Compound & Space group & System & Functional & Remark & Result \\
\hline
LaNbO$_8$Si$_2$ & I$\bar{4}$m2, #119 & - & MACE-MPA-0 (machine-learned potential) & - & average volume per atom 12.3 Å³ per atom \\
Ge$_3$Si$_2$Sn & Imm2, #44 & uniaxially strained by -3% along [010], zero transverse strain & GGA-PBEsol & doubtful: the gap is so narrow that the bands may be crossed or inverted & computed band gap 0.11 eV \\